DFT results

At the DFT-PBE level, MnSe [R$\bar{3}$m] (biaxially strained by +2% in the (0001) plane, cell otherwise fixed) shows a net magnetization of 0.00 μ_B/atom.
According to DFT (LDA), Sc2Ge2Te5 [P-3m1] has a CBM effective mass of 0.49 m0.
According to HSE06@PBE, MgGeO$_{2}$ [Pm] has a calculated smallest direct gap of 2.399 eV.
According to DFT-PBE, θ-CuGa$_{2}$ [P4/mmm] (+1% strain applied along the [110] axis) has a mean strain normal to the load axis of -0.203 %.